Formula & Case & Method & Remark & Result \\
\hline
Al-for-Si substitution at the (211) twin boundary in C11b WSi$_2$ & substituting on the most open Si site, one solute atom per 0.85 nm² & r²SCAN & not checked against measurements & segregation energy E$_{seg}$ (zero: solute substituting in bulk WSi$_2$, negative: bound) -0.64 eV \\
Al substituting for Si at the coincidence interface of tetragonal WSi$_2$(110) with Ti-terminated TiN(111) & one solute atom per 0.71 nm², matched at 4:9 surface cells, rotated by 0.2°, TiN strained by 1.2% and 0.4% & r²SCAN & not checked against measurements; an idealized interface, with no sites tried inside the TiN & E$_{seg}$ at the most stable segregation site, relative to a substitutional site in bulk WSi$_2$ (negative if bound) 0.05 eV \\